r2SCAN on r2SCAN+rVV10 geometries run on AlN(10-10) fully covered with Al-NH2 and N-H groups (one NH2 per top Al, one H per top N), surface N atom (bonded to 3 Al, and to Al of the adsorbate; 1.6 Å below the adsorbate-free surface's top heavy atom) beside the adsorbed product of the step N-H* + N-AlMe2* → (N)2AlMe* + CH4 (earlier: AlMe3 monomer binds at N-H and loses Me as CH4), coverage 1.08 per nm² (remark: the product may have lower forms) finished: N Bader charge (ground state) = -2.40 e, final-state Bader charge of N, including the core-hole charge = -1.77 e
PBEsol run on Ir (space group Fm-3m, No. 225), step along [010] on the (100) surface, unreconstructed, one layer high, from the vicinal (501) surface with terraces 9.6 Å wide finished: step relaxation energy per period (unrelaxed minus relaxed) = 159 meV, excess broken bonds over the flat terrace per repeat unit of the step edge (bond length ≤ 3.25 Å) = 2, step-edge repeat length = 3.84 Å, h_step = 1.92 Å
HSE06 ΔSCF on r2SCAN+rVV10 geometries run on gaseous tetrakis(trifluorophosphine)platinum (Pt(PF3)4), Pt atom (bonded to 4 P), isolated molecule (remark: its lab check passed, but lacked some of these elements; its calibration, in a metal, may not carry over; less sure for a transition metal in a compound) finished: vacuum-referenced Pt 4f7/2 core-level binding energy calibrated against one experimental peak = 80.48 eV
r2SCAN on HSE06 geometries run on InGaZnO4 (space group P2/m), Li on Zn's site next to Si on Ga's site, Ga and Zn ordered in rows, charge +1, spin 1/2, about C1 symmetry, nucleus: Zn with 4 O at 1.97 to 2.03 Å, 2.03 Å from the atom with the most spin (remark: the isotropic part lacks core polarization) finished: ⁶⁷Zn isotropic hyperfine interaction A_iso = -14.5 MHz, b(⁶⁷Zn) (hyperfine convention A∥ = a + 2b) = -1.21 MHz
HSE06 run on ZnO, copper on the zinc site next to interstitial hydrogen, in its lowest form at each charge (remark: it may have changed its form; not checked against measurements) finished: ε(+1/0) − E_VBM at -2% biaxial (001) strain = 1.543 eV
rev-vdW-DF2 + harmonic transition-state theory run on outward diffusion of H at the Si-terminated MnP-type RhSi(011) surface, axes b < a < c, 1.3 H atoms/nm², from its most stable site up to 2.15 Å deep to that on the surface, no tunneling (remark: not checked against measurements) finished: log₁₀(k/s⁻¹) at 200 °C = 10.3, log₁₀(k/s⁻¹) at 300 °C = 10.8, log₁₀(k/s⁻¹) at 400 °C = 11.2
r2SCAN+rVV10 run on 2D GeSe (monolayer, SnS prototype), at +2% biaxial strain, uniform polarization reversal at fixed lattice (remark: not checked against measurements) finished: FE switching barrier height = 435.27 meV per 4-atom cell
r2SCAN+rVV10//rev-vdW-DF2 run on SiH3SiHSiH3 adsorbed on the Si-terminated CoSi2(111) surface precovered with 16.1 Si atoms/nm², 1.12 nm² cell (remark: the same calculation in rev-vdW-DF2 missed its lab check on clean surfaces) finished: ΔE_form (ref. SiH4(g) and H2(g)) = -0.98 eV
B2GP-PLYP-D3(BJ)//ωB97X-D3(BJ) run on gaseous PF3, name: phosphorus trifluoride (remark: not checked against measurements; the ion is at best metastable) finished: adiabatic electron affinity = -0.34 eV, negative-ion vertical detachment energy = 2.42 eV
PBEsol run on a-SiO2 surface at a coverage of 4.1 OH/nm², band of the torsion of CH3 bonded to N (mixed with the skeletal bend at Si bonded to two C, N and O; skeletal bend at Si bonded to four O; 2 modes per cell) at the reacting site after the step O-H* + SiMe3(NMe2) → O-SiMe2(NMe2)* + CH4, 1.5 nm² cell (remark: not checked against measurements; one small patch, and a learned potential made the glass; the product may have lower forms; less sure, as it couples to atoms that were held) finished: per-cell infrared absorption intensity for light polarized normal to the surface = 1.8 km/mol
HSE06 run on 3C-SiC, nitrogen on the carbon site, in its lowest form at each charge (remark: not checked against measurements) finished: Ω_rel for q = +1 with E_F at the valence-band maximum = -2.8 Å³, relaxation volume (charge state +1, electron reservoir at the CBM) = -3.2 Å³, strain derivative of the defect formation energy, dE_f/dε, for biaxial tension in the (001) plane, q = +1, E_F at the VBM = 55 meV/%, strain derivative of the defect formation energy under uniaxial tension along [110], charge state +1, Fermi level at the VBM = 29 meV/%
HSE06 run on monoclinic HfO2, interstitial iridium, net spin 1 μB at charge +2 and 0 μB at charge +1 finished: transition level ε(+2/+1) measured from the VBM = 2.33 eV, transition level ε(+2/+1) measured down from the CBM = 3.39 eV
LAK on r2SCAN geometries run on amorphous In-Ga-Zn-O (In:Ga:Zn = 10:1:1), In atom (bonded to 7 O; to 6 O without the defect; 3.34 Å from the defect) at interstitial H (charge -1; as a hydroxyl; nearest metals In at 2.6 Å, In at 2.7 Å, In at 2.7 Å, In at 2.8 Å and In at 2.9 Å) (remark: such values missed their lab check, which had only other elements; a learned potential made the glass; it may ionize in a larger cell; metals trap two of the electrons, and in HSE06 such forms are almost never as stable as charge +1) finished: ¹¹⁵In nuclear quadrupole coupling constant (C_Q) = 135 MHz
harmonic transition-state theory on RPBE//rev-vdW-DF2 run on P2* → 2 P* on Si-terminated tetragonal WSi2(112) (remark: the surface itself rearranges) finished: log10 of the forward rate constant in s⁻¹ at 200 °C = 8.7, log10 of the forward rate constant in s⁻¹ at 300 °C = 9.4, log10 of the forward rate constant in s⁻¹ at 400 °C = 9.9, log10 of the reverse rate constant in s⁻¹ at 300 °C, per site at unit coverages = 6.9
optB88-vdW//r2SCAN+rVV10 run on Ru (0001), bare, (cyclopentadienyl)trimethoxohafnium adsorbed on a full inhibitor layer of acetylacetone (enol) (bound by Hacac → C5H7O2* + ½ H2; 2.5 per nm²), 1.57 nm² cell (remark: not checked against measurements) finished: molecular E_ads, negative for exothermic adsorption = -1.04 eV
harmonic transition-state theory on r2SCAN+rVV10//rev-vdW-DF2 run on SiF2I2(ads) → SiF2I(ads) + I(ads) on Si-terminated Mo3Si(110) (remark: the same calculation in rev-vdW-DF2 missed its lab check on barriers; the barrier may be too low, as DFT didn't follow the whole path) finished: log10 of the forward rate constant in s⁻¹ at 200 °C = 12.1, log10 of the forward rate constant in s⁻¹ at 300 °C = 12.2, log10 of the forward rate constant in s⁻¹ at 400 °C = 12.2, log10 of the reverse rate constant in s⁻¹ at 300 °C, per site at unit coverages = 6.5, log10 of the reactive sticking probability at 300 °C = 0.0